First-principles data

## bare (101̄0) facet of hexagonal wurtzite ZnO, surface Zn atom (bonded to 3 O, and to F of the adsorbate; level with the adsorbate-free surface's top heavy atom) beside the adsorbed product of the step WF6 → WF5* + F*, adsorbed at a surface density of 0.75 × 10¹⁴ per cm²
HSE06 ΔSCF on r2SCAN+rVV10 geometries results
remark: its lab check passed, but had no case like this; its calibration, in a metal, may not carry over; the product may have lower forms
Zn 2p3/2 BE (vs. E_vac of the adsorbate-free surface, one-point calibration to experiment): 1026.46 eV